## Ti5HfN6 (C2/m)
r2SCAN results
elastic constant (C44): 207 GPa
elastic constant (C55): 205 GPa
elastic constant (C66): 175 GPa
elastic constant (C15): -32.9 GPa
elastic constant (C25): 22.0 GPa
elastic constant (C35): 0.4 GPa

## Rb2NaPuBr6 (P21/c)
r2SCAN+rVV10 results
elastic constant (C46): -0.1 GPa

## C9H11Cu2N15 (P-1)
r2SCAN+rVV10 results
elastic constant (C45): 2.4 GPa
elastic constant (C46): -3.8 GPa
elastic constant (C56): -1.2 GPa

## Zr13Fe2 (P-1)
r2SCAN results
elastic constant (C11): 146 GPa
elastic constant (C12): 64.2 GPa
elastic constant (C13): 64.8 GPa
elastic constant (C22): 140 GPa
elastic constant (C23): 70.6 GPa
elastic constant (C33): 143 GPa